According to r2SCAN, the neutral V_Al defect (4-fold site) in Al3MgSr in I-4m2 (supercell of 45 atoms) has a mean outward shift of the defect site's first shell of neighbours of 0.080 Å and a largest shift of a host atom of 0.087 Å.
At the r2SCAN level, a neutral Li-on-Bi antisite in LiSn2BiSe4 in P2/m (32-atom cell) shows a mean outward shift of the defect site's first shell of neighbours of -0.036 Å and a largest shift of a host atom of 0.174 Å.